Computed values

compound	symmetry	method	remark	result
La4Ac2TlIn	P4/mmm	r2SCAN+rVV10	-	ΔE_f -0.31 eV/atom
RaBaCu₄As₄ (radium barium copper arsenide)	C2/m	r2SCAN meta-GGA	-	calculated bandgap 0.00 eV
PdPt₂S₆ (palladium platinum sulfide)	P3̄m1	r2SCAN+rVV10	-	volume 19.3 Å³ per atom
δ-aluminium oxyhydroxide	Pmn2₁	r2SCAN+rVV10	-	polar well depth 9.7 meV per atom; barrier height ΔE for switching the polarization from +P to −P 9.7 meV per atom
Y₃ZnC (yttrium zinc carbide)	Cmcm	r2SCAN meta-GGA	-	volume 22.9 Å³ per atom
I₃InMg₂Te₂	P3m1	r2SCAN+rVV10	or more	largest principal effective mass of holes 50 mₑ
Dy₂O₂Te (dysprosium oxytelluride)	I4/mmm	r2SCAN meta-GGA	4f moments left out	magnetic moment 0.00 Bohr magnetons per atom
KRuAs (potassium ruthenium arsenide)	P4/nmm	r2SCAN meta-GGA	-	volume 29.8 Å³ per atom
ClF₃RbSb	I4̄2m	r2SCAN meta-GGA	-	ΔE_f -2.44 eV/atom
CsRbO2	C2/c	r2SCAN meta-GGA	-	electronic contribution to the dielectric constant 2.83; min. optical phonon freq. (Γ point) 43 cm-1; highest phonon frequency at Γ with the non-analytical term correction 823 cm-1
NaCaBO3	P63/m	r2SCAN meta-GGA	-	electronic contribution to the dielectric constant 2.65; min. optical phonon freq. (Γ point) 87 cm-1; highest phonon frequency at Γ with the non-analytical term correction 1359 cm-1
CsNb₃O₁₂SeTe	P6₃	r2SCAN meta-GGA	without LO-TO splitting	ω_max(Γ) 915 cm-1
FO₂RbSe	P3₁	at 0 K, r2SCAN	-	largest linear electro-optic coefficient at constant strain 7.45 pm/V; n³r^S in the optimum orientation 32.5 pm/V; maximum ratio of clamped n³r to the dielectric constant in the field direction 4.49 pm/V
ThZr₂B₆ (thorium zirconium boride)	P6/mmm	r2SCAN meta-GGA	-	ΔE_f -0.87 eV/atom
BiSb	Fm-3m	DFT (PBEsol)	-	calculated bandgap 0.00 eV
CuBeP (copper beryllium phosphide)	P6₃mc	HSE06 hybrid DFT	-	density 4.30 g/cc